Calculated properties

Calculations on titanium replacing chromium (8-fold site) in Cr4VTe8 (chromium vanadium telluride) [P-3m1, no. 164] (substituted fraction x = 1/8) with N12 (remark: doubtful: it includes the strain energy of another functional's geometry) yield an energy of substitution of -1.60 eV.

With LDA, we obtain for rhodium replacing cadmium in chalcopyrite cadmium tin diphosphide [I-42d, no. 122] (substituted fraction x = 1/8) (remark: doubtful: it includes the strain energy of another functional's geometry) an energy of substitution of 0.19 eV.

Calculations on indium replacing scandium in RbScGeBr6 [P312, no. 149] (substituted fraction x = 1/6) with HSE06 (remark: doubtful: it includes the strain energy of another functional's geometry) yield an energy of substitution of 4.04 eV.

Calculations on arsenic replacing sulfur in MgHgS2 (magnesium mercury sulfide) [I-42d, no. 122] (substituted fraction x = 1/16) with N12 (remark: doubtful: it includes the strain energy of another functional's geometry) yield an energy of substitution of 2.33 eV.

With HSE06, we obtain for boron replacing nitrogen (next to 6 Mo) in NbMo2CrN4 (niobium molybdenum chromium nitride) [P3m1, no. 156] (substituted fraction x = 1/16) an energy of substitution of 0.09 eV.

Calculations on gold replacing copper in intermetallic WPt6Cu [P4/mmm, no. 123] (substituted fraction x = 1/4) with OFR2 (remark: doubtful: it includes the strain energy of another functional's geometry) yield an energy of substitution of 0.60 eV.

With HSE06, we obtain for As substituting for S in Cu2ZnSiS2Te2 [Fmm2] (1 in 8) (remark: doubtful: it includes the strain energy of another functional's geometry) an energy of substitution of 1.45 eV.

Calculations on silver replacing nickel in intermetallic TaNi [P63/mmc, no. 194] (substituted fraction x = 1/18) with LDA (remark: doubtful: it includes the strain energy of another functional's geometry) yield an energy of substitution of 1.65 eV.

Calculations on indium replacing aluminum (next to 6 Al and 6 V) in intermetallic V2Al3 [P4/m, no. 83] (substituted fraction x = 1/18) with PBEsol yield an energy of substitution of 0.99 eV.

With r²SCAN, we obtain for tin replacing aluminum in intermetallic HfRhAl [Pnma, no. 62] (substituted fraction x = 1/8) an energy of substitution of 0.87 eV.

With r2SCAN+rVV10, we obtain for Ru substituting for Fe (site 2 of 2) in Mn3Fe4 [R3] (1 in 20) (remark: doubtful: the cells may differ in a second way, such as a distortion that only some of them made, so their differences needn't come from the stated change) an energy of substitution of -2.82 eV.

Calculations on zirconium replacing calcium in CaYSe2 (calcium yttrium selenide) [P4/mmm, no. 123] (substituted fraction x = 1/8) with HSE06 yield an energy of substitution of 2.08 eV.

With PET-OMat-S (machine-learned potential), we obtain for carbon replacing boron (9-fold site) in Ba2Pd5B4 (barium palladium boride) [C2/m, no. 12] (substituted fraction x = 1/12) an energy of substitution of 0.70 eV.

With PBEsol, we obtain for Ta substituting for Sc (next to 3 C) in Sc8C3O [R-3m] (1 in 16) an energy of substitution of -0.10 eV.

Calculations on lead replacing indium in intermetallic Zr5In2Sn [I4/mcm, no. 140] (substituted fraction x = 1/8) with HSE06 yield an energy of substitution of -0.23 eV.

With HSE06, we obtain for germanium replacing aluminum in intermetallic HfNb2Al2 [P4/mbm, no. 127] (substituted fraction x = 1/12) an energy of substitution of -1.04 eV.

Calculations on Hf substituting for Y in MgYAg6 [C2/m] (1 in 4) with PBEsol yield an energy of substitution of 0.80 eV.

Calculations on chlorine replacing selenium (site 1 of 2) in LaIr4Se8 (lanthanum iridium selenide) [R-3m, no. 166] (substituted fraction x = 1/16) with r²SCAN yield an energy of substitution of -0.72 eV.

With PBEsol, we obtain for arsenic replacing sulfur (site 3 of 3) in Y3NiAlS7 (yttrium nickel aluminum sulfide) [P63, no. 173] (substituted fraction x = 1/14) an energy of substitution of 1.67 eV.

With PBEsol, we obtain for Al substituting for Co in orthorhombic CoSe2 [Pnnm] (1 in 8) an energy of substitution of -0.08 eV.

With HSE06, we obtain for Fe substituting for Mn in thortveitite-type Mn2P2O7 [C2/m] (1 in 8) (remark: not the ground state; doubtful: it includes the strain energy of another functional's geometry) an energy of substitution of 0.97 eV.

With r²SCAN, we obtain for chromium replacing tungsten in intermetallic TiV4W [F-43m, no. 216] (substituted fraction x = 1/4) an energy of substitution of 1.45 eV.

With SG4, we obtain for hafnium replacing indium in damiaoite (PtIn2) (substituted fraction x = 1/16) (remark: doubtful) an energy of substitution of -0.55 eV.

Calculations on Ti substituting for Y in ThSi2-type YSi2 [I41/amd] (1 in 10) with PET-OMat-S (machine-learned potential) yield an energy of substitution of 1.78 eV.